{"compound": "orthorhombic Mn₃FeRh₂As₃", "space_group": "Amm2, no. 38", "method": "r2SCAN meta-GGA", "maximum magnetic moment on an individual atom [μB]": 3.99, "magnetization [T]": 0.81, "magnitude of the spin polarization at the Fermi level [%]": 12, "energetic preference for ferromagnetism over the lowest-lying alternative ordering [meV per magnetic atom]": -4.6}
{"compound": "hexagonal ZnTi₃N₂", "space_group": "P6₃/mmc, no. 194", "method": "r2SCAN meta-GGA", "surface formation energy of the most favourable termination of the easiest face at the N-rich extreme [J m⁻²]": 1.71, "N-rich-limit work function ϕ of the energetically favoured termination of the easiest-to-form face [eV]": 3.34}
{"compound": "tetragonal Hf₂Al(332) slab", "space_group": "I4/mcm, no. 140", "method": "r2SCAN meta-GGA", "surface energy per unit area [J m⁻²]": 2.0}
{"compound": "Mg4Mo2O9", "space_group": "P-3c1", "method": "r2SCAN meta-GGA", "theoretical E_g^dir [eV]": 0.60}
{"compound": "rhombohedral NaSr₆Nb(BO₃)₆", "space_group": "R3̄, no. 148", "method": "r2SCAN meta-GGA", "volume per atom [Å³ per atom]": 13}
{"compound": "monoclinic LaC₂BrO₆", "space_group": "C2/c, no. 15", "method": "r²SCAN+rVV10", "ΔE_f [eV per atom]": -1.9}
{"compound": "tetragonal Hf₂GeSb₃", "space_group": "P4̄m2, no. 115", "method": "r²SCAN+rVV10", "magnetic moment per atom [Bohr magnetons per atom]": 0.0}
{"compound": "tetragonal MgAs₄", "space_group": "P4₁2₁2, no. 92", "method": "HSE06 hybrid DFT", "theoretical E_g^dir [eV]": 1.46, "theoretical E_g^SOC [eV]": 1.40}
{"compound": "hexagonal LaPdAs", "space_group": "P6₃/mmc, no. 194", "method": "DFT (PBEsol)", "volume per atom [Å³ per atom]": 22}
{"compound": "cubic Cu₂ZrSn", "space_group": "Fm3̄m, no. 225", "method": "r2SCAN meta-GGA", "volume per atom [Å³ per atom]": 16}
{"compound": "SrAg8Al4", "space_group": "I4/mmm", "system": "(100) surface", "method": "the study of adsorption in HSE06 (starting from r²SCAN's structures)", "COOH adsorption energy (HSE06) [eV]": -1.30, "HSE06 adsorption energy difference (COOH minus HCOO) [eV]": 1.176, "HCOO adsorption energy (HSE06) [eV]": -2.48}
{"compound": "cubic Cu₃Ge", "space_group": "Pm3̄m, no. 221", "method": "r2SCAN meta-GGA", "ρ [g/cm^3]": 8.82, "energy relative to the most stable decomposition products [meV atom⁻¹]": 34, "cohesion energy [eV per atom]": 3.86, "DOS(E_F) [per eV per atom]": 0.30}